3C-SiC
functional: LAK
remark: doubtful: it includes the strain energy of another functional's geometry
relative energy vs. the R3m polymorph: -0.62 meV atom⁻¹